DFT results

* MgCd2SnO4 [No. 38]: r2SCAN+D3(BJ) calculated E_gap 0.9 eV
* LiBiF6 [R-3]: DFT (PBEsol) calculated E_gap 2.9 eV
* Ga3Al4As7 [No. 160], R3m-ordered, unlike-pair fraction 14%: PBE+D3(BJ) calculated E_gap 0.7 eV
* GaBO2S [Ima2]: GW (G₀W₀@PBEsol) calculated E_gap 3.2 eV
* Na2HCl [No. 166], biaxially strained by -2.4% in the (0001) plane: PBE0@PBE calculated E_gap 5.9 eV
* Au4InBi [No. 146], (0001) plane strained biaxially by -4.5%, remaining dimensions unchanged: rev-vdW-DF2 calculated E_gap 0.0 eV
* NiSe, 2D sheet, biaxial strain ε_∥ = +2%: DFT (PBE) calculated E_gap 0.0 eV
* Hf3GeO8 [No. 65]: HSE06@PBE calculated E_gap 2.8 eV
* CoAl [No. 156]: revTPSS calculated E_gap 0.0 eV [measured: CoAl (Pm-3m): band gap = 0 eV (metallic, no gap)]
* TiCoSi [P-62m]: DFT-LDA calculated E_gap 0.0 eV
* Ga2ScAlO6 [No. 1], (100) plane strained biaxially by +1.5%, remaining dimensions unchanged: PBE0+D3(BJ)-ATM calculated E_gap 5.4 eV
* CaSc2Si2O8 [No. 165], biaxially strained by -1.6% in the (0001) plane: HSE06 hybrid DFT calculated E_gap 6.4 eV